Q: What does DFT-r2SCAN give for Li2RhGa (F-43m)?
A: The formation energy is -0.49 eV/atom.

Task: estimate the DFT-r2SCAN result for the La-Mg-In compound LaMgIn (P-62m).
Answer: formation energy -0.54 eV/atom